Simulation summary

process TaI(g) + e⁻ → Ta(g) + I⁺(g) + 2e⁻
functional: r2SCAN-D4//ωB97X-D3(BJ)
remark: not checked against measurements; includes a large, rough spin-orbit shift; a ground state's spin is unsure; an atom's spin-orbit lowering may be too small
E_th (thermochemical, 0 K): 13.33 eV

gas-phase dissociative ionization e⁻ + (CH2SiCl2)2 → C2H4Cl3Si2⁺ (SMILES Cl[Si]1C[Si](Cl)(Cl)C1) (rearranged) + Cl + 2 e⁻, parent molecule: 1,1,3,3-tetrachloro-1,3-disilacyclobutane
functional: PBE0-D3(BJ)//ωB97X-D3(BJ)
remark: not checked against measurements
E_th (thermochemical, 0 K): 11.86 eV

the gas-phase dissociative ionization e⁻ + SO3 → SO2 + O⁺ + 2 e⁻
functional: ωB97M-V//ωB97X-D3(BJ)
remark: not checked against measurements
E_th (thermochemical, 0 K): 17.21 eV

gas-phase dissociative ionization e⁻ + Si(tBu)Cl3 → Si(tBu)Cl2 + Cl⁺ + 2 e⁻
functional: r2SCAN-D4//ωB97X-D3(BJ)
remark: not checked against measurements
E_th (thermochemical, 0 K): 17.70 eV